Simulation summary

| crystal | system | method | remark | result |
|---|---|---|---|---|
| reduced-density amorphous InGaZnO4 (ρ = 5.53 g cm⁻³) | In atom (with a share of the trapped electrons; neighbours O at 2.17, 2.18, 2.18 and 2.24 Å; nearest metal Ga at 2.62 Å; 3.84 Å from the defect) at interstitial H (charge -1; as a hydroxyl; nearest metals Ga at 2.6 Å, Ga at 2.7 Å, Zn at 2.8 Å, In at 2.9 Å and In at 3.0 Å) | LAK ΔSCF on r2SCAN geometries | not checked against measurements; a learned potential made the glass; metals trap two of the electrons, and in HSE06 such forms are almost never as stable as charge +1; includes a lasting rearrangement of the glass; without the cell's charged background, about 0.2 eV higher per unit of positive charge | In 3d core-level shift (CLS) from the mean In binding energy in the pristine film -0.39 eV |
| 4-atom Au cluster on Ru(0001), with a full layer of H in fcc hollows | most stable configuration found, no reaction with the surface | GGA-PBEsol | the same calculation in r2SCAN+rVV10 missed its lab check; rests on an intact structure that is metastable against reacting with the surface | energy per atom to break the cluster up completely into isolated adatoms on the surface 0.65 eV; single-atom removal energy, referenced to an isolated adatom on the surface 0.96 eV; energy cost of dividing into two surface-bound clusters with 2 and 2 atoms 2.36 eV |